DFT results

[LDA] TiCoGe (titanium cobalt germanide) [P-62m, No. 189], -2.4% uniaxial strain along [11-20]: net magnetization = 0.0 μ_B/atom
[GGA-PBEsol] Sr3PdAl3Ge2 (strontium palladium aluminum germanide) [P-62m, No. 189]: isotropic shear modulus μ (Hill approximation) = 37.63 GPa, polycrystalline Young's modulus (Hill) = 93.25 GPa, C11 = 89.52 GPa, C12 = 37.78 GPa, C13 = 41.00 GPa, C33 = 124.2 GPa
[r²SCAN] SrCu2SiS4 [I-42m], +2.4% biaxial strain in the (001) plane: V/N = 20 Å3/atom
[HSE] A15 Cr3Pt, at 4.5 GPa (remark: doubtful: the run may have ended in a false, metastable or unconverged electronic or spin state): lowest zone-centre optic mode frequency (negative when imaginary) = -374.2 cm-1
[GGA-PBEsol] Nb2Al [P63/mmc]: calculated VBM–CBM gap = 0.0 eV [expt.: Nb2Al (P42/mnm): band gap 0 eV (a metal, no gap)]
[MS1] CaSc2ZrO6 (calcium scandium zirconium oxide) [R-3, No. 148]: effective mass of electrons = 1.62 mₑ
[B1WC] AgH4MoNSe4 [I-4, No. 82], on the lattice of AgH4MoNS4: calculated lowest direct bandgap = 1.934 eV
[LDA] lithium tetraselenophosphate [Pmn21, No. 31] (remark: doubtful: it includes the strain energy of another functional's geometry): enthalpy of formation = -0.7 eV per atom
[GGA-PBEsol] Rb2Ag2SeTe [P-6m2, No. 187], -1% biaxial strain in the (10-10) plane: V/N = 31 Å3/atom
[MACE-MPA-0 (machine-learned potential)] β-cobalt aluminide, +1% biaxial strain in the (111) plane: E(ε) − E(0) = 2.974 meV atom⁻¹, mean in-plane stress σ∥ (positive = tensile) = 4.025 GPa
[MS2] Hf4GaSi (hafnium gallium silicide) [I422, No. 97] (remark: doubtful: it includes the strain energy of another functional's geometry): enthalpy of formation = -0.6 eV per atom
[SOGGA] Ba2Mg2As2O [I4/mmm, No. 139] (remark: without LO-TO splitting): highest-frequency Γ mode without LO–TO splitting = 381 cm-1
[HSE06+D3] CaMgBiI (calcium magnesium bismuth iodide) [R-3m, No. 166]: V/N = 35 Å3/atom
[LC-ωPBE] Ba2ScFeO6 (barium scandium iron oxide) [Fm-3m, No. 225] (remark: not the ground state): net magnetization = 0.3 μ_B/atom
[r²SCAN] Rb2PdTe2 [Immm]: lowest zone-centre optic mode frequency (negative when imaginary) = 44.17 cm-1, directionally averaged lattice thermal conductivity κL at 300 K = 1.493 W/mK, direction-averaged lattice contribution to the thermal conductivity at 300 K with every element isotopically pure = 1.503 W/mK
[GGA-PBEsol] Ag4Sn2S2Te3Se [P1, No. 1] (remark: without LO-TO splitting): highest-frequency Γ mode without LO–TO splitting = 276 cm-1